formula; space group; case; theory; remark; result; experimental value
CV2; P-3m1, no. 164; neutral oxygen interstitial (O_i), supercell of 27 atoms; PBEsol; -; maximum host-atom displacement 2.151 Å; -
CdHgZnSe3; P3m1, no. 156; -; PET-OMat-S (machine-learned potential); -; mean atomic volume 28.1 Å³ per atom; -
rhombohedral BiI3; -; 2D sheet, 1 monolayer; HSE06@PBE; -; EA 3.69 eV; -
wurtzite MgSe; P63mc; (11-20) surface, 6.3 Å film; r2SCAN; -; calculated energy band gap 3.41 eV; bulk MgSe (zinc blende, F-43m): band gap = 4.05 eV (300 K)
wurtzite InP; -; (11-20) slab, film thickness 8.4 Å; HSE06@PBE; -; IP 5.77 eV; InP (F-43m): ionisation energy = 5.85 eV
ScInAl2O6; R3; -; PBE0; -; "calculated largest gap near E_F 6.002 eV; calculated occupied-unoccupied gap 6.002 eV"; -
SnSiO4; Cmmm, no. 65; (010) slab, film thickness 9.6 Å; LDA; -; IP 7.26 eV; -
SnGeS2Se2; Pm, no. 6; 2D sheet, 1 monolayer; revPBE+D3(BJ); doubtful; IP 5.73 eV; -